Calculated properties

Formula  Space group  Case  Functional  Remark  ΔE_f [eV]
SCOC  #139  neutral strontium vacancy, 35-atom supercell, referenced to the pure elements  optPBE-vdW  doubtful: it includes the strain energy of another functional's geometry  6.91
ZnHgCd4Se6  #156  neutral cadmium antisite on the mercury site, 48-atom supercell, referenced to the pure elements  PET-OMAD-S (machine-learned potential)  -  -0.74
Hf3S4Se2  #157  neutral sulfur vacancy (site 1 of 2), 27-atom supercell, referenced to the pure elements  HSE06+D3(BJ)  doubtful: it includes the strain energy of another functional's geometry  5.01
SnAuBa  #44  neutral gold vacancy, 24-atom supercell, referenced to the pure elements  r2SCAN  -  1.30
Mo3VS4Te4  Imm2  neutral Mo vacancy (4-fold site), 24-atom cell, from the pure elements  HSE06  doubtful: it includes the strain energy of another functional's geometry  3.84
PdCuSn  I4/mmm  neutral Sn-on-Pd antisite, 30-atom cell, from the pure elements  SevenNet-0 (machine-learned potential)  -  1.21
Al2CuAg2  #160  neutral copper vacancy, 35-atom supercell, referenced to the pure elements  PET-OMat-S (machine-learned potential)  -  0.78
PbSr4O5  #79  neutral oxygen vacancy (5-fold site), 40-atom supercell, referenced to the pure elements  PBEsol  -  4.41
Zr2Cu2GeSiSb2  P-4m2  neutral Zr-on-Ge antisite, 32-atom cell, from the pure elements  PET-OMat-S (machine-learned potential)  -  1.64
IrSc6Sb2  #157  neutral scandium vacancy (12-fold site), 27-atom supercell, referenced to the pure elements  rev-vdW-DF2  doubtful: it includes the strain energy of another functional's geometry  1.96
Ti2Cl3I3  #38  neutral chlorine antisite on the iodine site (site 1 of 2), 32-atom supercell, referenced to the pure elements  SevenNet-0 (machine-learned potential)  doubtful: it includes the strain energy of another functional's geometry  -1.11
Ba3SrMg4  P4/mmm  neutral Ba-on-Mg antisite (14-fold site), 32-atom cell, from the pure elements  PBEsol  -  0.60
Al7Au  #225  neutral interstitial carbon, 64-atom simulation cell, Au-rich chemical potentials  r2SCAN  doubtful  0.96
MnO2  Fd-3m  neutral F interstitial, 24-atom cell, O-rich  GAM  not the ground state; doubtful: it includes the strain energy of another functional's geometry  1.99
In5As3Sb2  #12  neutral interstitial hydrogen, 30-atom supercell, referenced to the pure elements  MACE-MPA-0 (machine-learned potential)  -  0.35
Si6C5Ge  #115  neutral silicon vacancy (site 1 of 3), 48-atom supercell, referenced to the pure elements  PBEsol  doubtful: a label or description may not fit the structure that was computed  -2.02
TiTa3Mn8  P3m1  neutral Mn vacancy (site 4 of 4), 36-atom cell, from the pure elements  PET-OMat-S (machine-learned potential)  -  2.22
Al7P2As5  #44  neutral phosphorus vacancy, 28-atom supercell, referenced to the pure elements  HSE06  -  4.53
LaCaSe2  #123  neutral calcium antisite on the lanthanum site, 32-atom supercell, referenced to the pure elements  PET-OMat-S (machine-learned potential)  -  -0.07
BiPd6Mn  #123  neutral bismuth vacancy, 32-atom supercell, referenced to the pure elements  PET-OMat-S (machine-learned potential)  -  2.21
InCu2Mg  #194  neutral magnesium antisite on the copper site, 32-atom supercell, referenced to the pure elements  r²SCAN+SOC  doubtful: it includes the strain energy of another functional's geometry  0.43
barium zinc oxysulfide  #29  neutral sulfur vacancy, 32-atom supercell, referenced to the pure elements  r2SCAN  -  3.75
Sn4GeSi9  #8  neutral silicon vacancy (site 8 of 9), 42-atom supercell, referenced to the pure elements  WC  doubtful: it includes the strain energy of another functional's geometry  1.01
YGaI4  C2/m  neutral Y-on-Ga antisite, 36-atom cell, from the pure elements  SevenNet-0 (machine-learned potential)  doubtful: it includes the strain energy of another functional's geometry  -1.87
LaPtSb  P63mc  neutral La vacancy, 24-atom cell, from the pure elements  HSE06  doubtful: it includes the strain energy of another functional's geometry  4.94
InTa2Se2S2  #8  neutral selenium vacancy, 35-atom supercell, referenced to the pure elements  r²SCAN+SOC  doubtful: it includes the strain energy of another functional's geometry  3.38
Lu4B3C4  #10  neutral lutetium vacancy (11-fold site), 44-atom supercell, referenced to the pure elements  r2SCAN  doubtful: it includes the strain energy of another functional's geometry  6.17
PdPt2RhSc4  #166  neutral scandium antisite on the palladium site, 32-atom supercell, referenced to the pure elements  r2SCAN  -  2.42
CaH12O6Cl2  P321  neutral Cl vacancy, 42-atom cell, from the pure elements  BEEF-vdW  -  4.36
Mo5WTa  #107  neutral molybdenum vacancy (site 5 of 5), 35-atom supercell, referenced to the pure elements  PBEsol  -  3.65
Ag3Ca4Ge  #166  neutral germanium antisite on the calcium site (8-fold site), 32-atom supercell, referenced to the pure elements  HSE06  doubtful: it includes the strain energy of another functional's geometry  1.15
Ag4Y3Ca  #123  neutral silver antisite on the yttrium site (site 2 of 3), 32-atom supercell, referenced to the pure elements  r2SCAN  -  1.04